First-principles data

The (100) surface of Tb3NiSi2 (space group Pnma) (ending in Si over Tb) was studied in r2SCAN meta-GGA, where its displacement of surface silicon atoms away from the middle of the slab equals -0.14 Å.
Within r2SCAN meta-GGA, the Mn2CoAl3 (1 0 0) surface (space group P4/mmm) (top layer a half-occupied layer of Al, then Mn2Co) is found to have a workfunction of 4.01 eV.